compound  symmetry  system  measured  theory  remark  result
C49 ZrSi2  -  -  -  r2SCAN+rVV10  -  density of states within about 0.4 eV of the Fermi energy 0.227 states/eV per atom
In3PAsSb  Imm2  (010) surface, 8.9 Å film  -  DFT-HSE06  -  computed Eg (direct) 1.274 eV
Hf2Se3Te  P3m1  P substituting for Se (site 3 of 3), 1 in 12  -  DFT (LDA)  doubtful: it includes the strain energy of another functional's geometry  ΔE_sub 1.6 eV
Ge1 Si1 Ti1 (010)  Fdd2  10.7 Å thick film  -  DFT (LDA)  -  vacuum work function 4.1 eV
AlVC2  R3m  -  -  DFT-PBEsol  -  effective mass of electrons 0.67 m₀
Ca1 Ga1 Ge1 H1 (11-20)  P3m1  8.3 Å thick film  -  DFT (LDA)  -  conduction band minimum below the vacuum level 3.6 eV
vacancy-ordered double perovskite K2PtBr6 (111)  -  18.3 Å thick film  -  r2SCAN+rVV10  doubtful: it includes the strain energy of another functional's geometry  specific surface energy 0.2 J/m2
L10 PtNi (110)  P4/mmm  3.8 Å thick film  -  DFT-PBEsol  -  vacuum work function 5.6 eV
intermetallic Au6InSn  P4/mmm  -  -  DFT (LDA)  -  density of states within about 0.4 eV of the Fermi energy 0.329 states/eV per atom
aluminum nitride AlN  -  (10-10) slab, 16.1 Å thick film  bulk AlN (P63mc): band gap = 6.28 eV  HSE06@PBE  -  computed Eg 4.1 eV
BaB6  R-3m  neutral B vacancy, under +3% of biaxial strain in the (111) plane, 28-atom cell, Ba-rich  -  LAK  doubtful: it includes the strain energy of another functional's geometry  E_form 4.5 eV
intermetallic AgW3  Fm-3m  -  -  DFT-PBE  doubtful: it includes the strain energy of another functional's geometry  mixing energy relative to W and Ag in the Im-3m structure 674.1 meV atom⁻¹
Ag (001)  -  4.1 Å thick film  work function = 4.64 eV (fcc, single crystal, (001) face)  DFT-PBE  -  vacuum work function 4.3 eV
NbWMo  P3m1  neutral Mo vacancy, 27-atom cell, from the pure elements  -  r2SCAN+D3(BJ)-ATM  doubtful: it includes the strain energy of another functional's geometry  E_form 4.4 eV
ordered AlP0.75As0.25 (11-20)  R3m  9.8 Å thick film  -  HSE06+D3(BJ)  -  computed Eg 1.6 eV
N4 Si2 Zr1  Cc  -  -  DFT-PBE  -  average distance between Zr and its 4 nearest neighbours 2.116 angstrom
WMoS3Se  Cm  Fe substituting for Mo (next to 5 S and 1 Se), 1 in 4  -  DFT-PBEsol  -  computed energy gap between occupied and unoccupied states 0.035 eV
corundum V2O3 (0001)  -  9.5 Å thick film  -  PBEsol+U  -  density of states within about 0.2 eV of the Fermi energy 0.380 states/eV per atom; spin polarisation near the Fermi level 100 %; largest local magnetic moment (spin contribution) 1.999 Bohr magnetons
intermetallic MnFe5 (100)  C2/m  6.8 Å thick film  -  DFT-PBEsol  -  magnetization M 2.1 μB per atom
xenotime-type ScAsO4  -  -  -  DFT-PBEsol  -  ΔEf -2.3 eV/atom
ordered Sc0.5In0.5N  R-3m  -  -  PET-OMat-S (machine-learned potential)  -  elastic modulus C44 74.38 GPa
ordered TiGa0.5Al0.5 (110)  Pmmm  9.3 Å thick film  -  RPBE  -  vacuum work function 4.2 eV
C1 Si3  P21/m  -  -  DFT-PBEsol  -  ρ 2.657 g/cm³; ⟨dNN⟩ 2.012 angstrom; cell length a 5.771 angstrom; cell parameter along the b axis 3.519 angstrom; c-axis length 5.926 angstrom; conventional unit cell angle β 90.87 deg
Hf6O  P-31c  neutral O vacancy, 42-atom cell  -  DFT-r2SCAN  -  density of states within about 0.4 eV of the Fermi energy 0.562 states/eV per atom